Computed values

With r2SCAN meta-GGA, we obtain for Si2GeSn in P-4m2 (-3% uniaxial strain along [001]) a frequency of the lowest Γ-point optical mode (negative values denote imaginary frequencies) of 80.08 1/cm.